Computed values

formula, symmetry, case, functional, mean outward displacement of first-shell atoms from the defect site [Å], largest displacement of a host atom [Å]
Cs2SnHg2Te4, P-1, "neutral Hg-on-Sn antisite, 36-atom cell", DFT (PBEsol), 0.013, 0.921
Al₁₆Ni₇Ti₆, "Fm3̄m, no. 225", "neutral Ni on the Al site (NiAl) (12-fold site), 29-atom cell", r2SCAN meta-GGA, -0.033, 0.088
PdPt₃Zr₂Si₄, "P4̄m2, no. 115", "neutral Si vacancy (VSi) (site 2 of 3), 40-atom cell", r2SCAN meta-GGA, 0.021, 0.059
Zn₆MgSe₅Te₂, "R3m, no. 160", "neutral Se vacancy (VSe) (site 4 of 5), 42-atom cell", HSE06 hybrid DFT, -0.019, 0.850